First-principles data

C4H4CdN6S4 (C2/c); r2SCAN+rVV10; mean Bader atomic volume of cadmium: 18.3 Å³; mean Bader atomic volume of carbon: 7.6 Å³; mean Bader atomic volume of nitrogen: 14.4 Å³; mean Bader atomic volume of hydrogen: 2.9 Å³; mean Bader atomic volume of sulfur: 26.8 Å³
LiSbO2 (P2_1/c); r2SCAN+rVV10; mean Bader atomic volume of lithium: 3.0 Å³; mean Bader atomic volume of antimony: 23.7 Å³; mean Bader atomic volume of oxygen: 16.2 Å³
Zn8NbHf3 (R3m); r2SCAN meta-GGA; mean Bader atomic volume of hafnium: 16.3 Å³; mean Bader atomic volume of niobium: 18.4 Å³; mean Bader atomic volume of zinc: 15.2 Å³
In6CuCa (P4/mmm); r2SCAN meta-GGA; mean Bader atomic volume of calcium: 17.4 Å³; mean Bader atomic volume of copper: 17.1 Å³; mean Bader atomic volume of indium: 27.7 Å³
SrHfP2 (R3m); r2SCAN meta-GGA; mean Bader atomic volume of strontium: 19.3 Å³; mean Bader atomic volume of hafnium: 13.7 Å³; mean Bader atomic volume of phosphorus: 29.5 Å³
AgPd2Sr (R-3m); r2SCAN meta-GGA; mean Bader atomic volume of strontium: 18.5 Å³; mean Bader atomic volume of palladium: 21.4 Å³; mean Bader atomic volume of silver: 19.7 Å³
YRbSeS (P6_3mc); r2SCAN+rVV10; mean Bader atomic volume of rubidium: 27.7 Å³; mean Bader atomic volume of yttrium: 15.0 Å³; mean Bader atomic volume of selenium: 37.2 Å³; mean Bader atomic volume of sulfur: 34.0 Å³
C5H4INO (P21/c); r2SCAN+rVV10; mean Bader atomic volume of carbon: 10.5 Å³; mean Bader atomic volume of hydrogen: 5.3 Å³; mean Bader atomic volume of oxygen: 19.2 Å³; mean Bader atomic volume of nitrogen: 13.3 Å³; mean Bader atomic volume of iodine: 44.4 Å³
SnCuPt3 (C2/c); r2SCAN meta-GGA; mean Bader atomic volume of platinum: 17.8 Å³; mean Bader atomic volume of copper: 10.8 Å³; mean Bader atomic volume of tin: 13.7 Å³
PdHg2Rb2Cl8 (C2/m); r2SCAN+rVV10; mean Bader atomic volume of rubidium: 26.4 Å³; mean Bader atomic volume of mercury: 22.3 Å³; mean Bader atomic volume of palladium: 18.6 Å³; mean Bader atomic volume of chlorine: 29.1 Å³
Ru3Ta2Ge (P4/mmm); r2SCAN meta-GGA; mean Bader atomic volume of tantalum: 13.3 Å³; mean Bader atomic volume of ruthenium: 16.9 Å³; mean Bader atomic volume of germanium: 12.4 Å³
Nb6Ba7O21 (R-3m); r2SCAN meta-GGA; mean Bader atomic volume of barium: 21.6 Å³; mean Bader atomic volume of niobium: 9.5 Å³; mean Bader atomic volume of oxygen: 13.1 Å³
WTiZn2O6 (R3); r2SCAN+U; mean Bader atomic volume of zinc: 9.4 Å³; mean Bader atomic volume of titanium: 6.9 Å³; mean Bader atomic volume of tungsten: 10.8 Å³; mean Bader atomic volume of oxygen: 11.7 Å³
Sr4RhAg (C2/c); r2SCAN meta-GGA; mean Bader atomic volume of strontium: 28.2 Å³; mean Bader atomic volume of rhodium: 42.7 Å³; mean Bader atomic volume of silver: 57.1 Å³
Hf3Ir2CuAl3 (P-62m); r2SCAN meta-GGA; mean Bader atomic volume of hafnium: 13.4 Å³; mean Bader atomic volume of iridium: 28.5 Å³; mean Bader atomic volume of copper: 24.0 Å³; mean Bader atomic volume of aluminum: 9.7 Å³
RhNi2Mg8 (C2/m); r2SCAN meta-GGA; mean Bader atomic volume of magnesium: 7.1 Å³; mean Bader atomic volume of nickel: 40.2 Å³; mean Bader atomic volume of rhodium: 50.6 Å³
La2PtGa7 (P4mm); r2SCAN meta-GGA; mean Bader atomic volume of lanthanum: 22.8 Å³; mean Bader atomic volume of platinum: 25.3 Å³; mean Bader atomic volume of gallium: 18.7 Å³
ordered Sr0.5Ca1.5Au (C2/m); r2SCAN meta-GGA; mean Bader atomic volume of strontium: 22.4 Å³; mean Bader atomic volume of calcium: 22.4 Å³; mean Bader atomic volume of gold: 51.1 Å³
Nb4N5 (I4/m); r2SCAN meta-GGA; mean Bader atomic volume of niobium: 10.4 Å³; mean Bader atomic volume of nitrogen: 11.9 Å³
FrZnBi (P-6m2); r2SCAN+rVV10; mean Bader atomic volume of francium: 46.3 Å³; mean Bader atomic volume of zinc: 24.6 Å³; mean Bader atomic volume of bismuth: 46.6 Å³
Mn2FeP3O12 (C2/c); r2SCAN+U; mean Bader atomic volume of manganese: 7.8 Å³; mean Bader atomic volume of iron: 8.8 Å³; mean Bader atomic volume of phosphorus: 2.8 Å³; mean Bader atomic volume of oxygen: 14.9 Å³
Ir12Hf3Sc (P4/mmm); r2SCAN meta-GGA; mean Bader atomic volume of scandium: 8.7 Å³; mean Bader atomic volume of hafnium: 10.8 Å³; mean Bader atomic volume of iridium: 16.9 Å³
NpCrLa2S6 (P2_1/c); r2SCAN meta-GGA; mean Bader atomic volume of lanthanum: 21.2 Å³; mean Bader atomic volume of chromium: 10.0 Å³; mean Bader atomic volume of neptunium: 19.7 Å³; mean Bader atomic volume of sulfur: 27.0 Å³
LaSbOTe2 (P4/nmm); r2SCAN+rVV10; mean Bader atomic volume of lanthanum: 20.3 Å³; mean Bader atomic volume of antimony: 26.1 Å³; mean Bader atomic volume of oxygen: 13.7 Å³; mean Bader atomic volume of tellurium: 39.8 Å³
NpAcCs2Se4 (P2/m); r2SCAN+rVV10; mean Bader atomic volume of cesium: 39.4 Å³; mean Bader atomic volume of actinium: 26.0 Å³; mean Bader atomic volume of neptunium: 23.2 Å³; mean Bader atomic volume of selenium: 40.3 Å³
Pd5AuZn4 (P4/mmm); r2SCAN meta-GGA; mean Bader atomic volume of palladium: 16.3 Å³; mean Bader atomic volume of gold: 17.8 Å³; mean Bader atomic volume of zinc: 11.1 Å³
C18H10Cl2O2 (P-1); r2SCAN+rVV10; mean Bader atomic volume of carbon: 9.8 Å³; mean Bader atomic volume of hydrogen: 6.4 Å³; mean Bader atomic volume of oxygen: 16.5 Å³; mean Bader atomic volume of chlorine: 29.6 Å³
Al5Rh3La2 (Ibam); r2SCAN meta-GGA; mean Bader atomic volume of lanthanum: 21.6 Å³; mean Bader atomic volume of rhodium: 29.9 Å³; mean Bader atomic volume of aluminum: 11.7 Å³
NaC3O3N3H3Cl (P6_3/mmc); r2SCAN meta-GGA; mean Bader atomic volume of sodium: 8.8 Å³; mean Bader atomic volume of carbon: 4.0 Å³; mean Bader atomic volume of oxygen: 19.8 Å³; mean Bader atomic volume of nitrogen: 13.6 Å³; mean Bader atomic volume of hydrogen: 2.4 Å³; mean Bader atomic volume of chlorine: 33.9 Å³
Al14Mg3O24 (Cm); r2SCAN meta-GGA; mean Bader atomic volume of magnesium: 5.0 Å³; mean Bader atomic volume of aluminum: 3.3 Å³; mean Bader atomic volume of oxygen: 13.5 Å³
SnTl2Br6 (I4/m); r2SCAN+rVV10; mean Bader atomic volume of thallium: 31.7 Å³; mean Bader atomic volume of tin: 14.3 Å³; mean Bader atomic volume of bromine: 34.0 Å³
ordered Sr0.375Ca0.625Te (R-3m); r2SCAN+rVV10; mean Bader atomic volume of strontium: 20.1 Å³; mean Bader atomic volume of calcium: 15.0 Å³; mean Bader atomic volume of tellurium: 50.7 Å³